Computed values

PBEsol gives an atomically thin sheet of cuprous bromide (on the lattice of CuI) an electron affinity of 3.72 eV. r²SCAN gives an atomically thin sheet of PtSe4Sn an electron affinity of 4.74 eV. LDA gives an atomically thin sheet of Bi2Se2Te (+0.8% biaxial strain in its plane) an electron affinity of 5.10 eV. HSE06 predicts that an atomically thin sheet of platinum diselenide (on the lattice of PtS2) has an electron affinity of 4.12 eV. r²SCAN gives an atomically thin sheet of Sc2SeTe2 an electron affinity of 4.71 eV. WC predicts that an atomically thin sheet of zirconium(IV) sulfide (on the lattice of SnS2) has an electron affinity of 5.32 eV. PBE gives an atomically thin sheet of tin(IV) selenide an electron affinity of 5.26 eV. PBE predicts that a sheet of MnBi2Te4 has an electron affinity of 3.92 eV. PBE+D3 predicts that an atomically thin sheet of ordered In0.75Ga0.25S (-1% biaxial strain in its plane) (remark: doubtful) has an electron affinity of 4.17 eV. PBE gives an atomically thin sheet of ordered WSe1.5Te0.5 (+0.8% biaxial strain in its plane) (remark: doubtful) an electron affinity of 3.47 eV. PBE+D4 predicts that an atomically thin sheet of ordered In0.5Ga0.5S0.5Se0.5 has an electron affinity of 4.63 eV. r²SCAN predicts that a sheet of Sb4Se3Te3 (+3% biaxial strain in its plane) (remark: doubtful) has an electron affinity of 4.59 eV. PBEsol gives a sheet of PbMnCl2I2 (+4.8% biaxial strain in its plane) an electron affinity of 4.13 eV. PBE gives an atomically thin sheet of molybdenum ditelluride an electron affinity of 3.79 eV. HSEsol predicts that an atomically thin sheet of stannous oxide has an electron affinity of 2.19 eV. SCAN predicts that a sheet of PdPtSe2S2 (+1.5% uniaxial strain along a shortest lattice vector) has an electron affinity of 4.16 eV.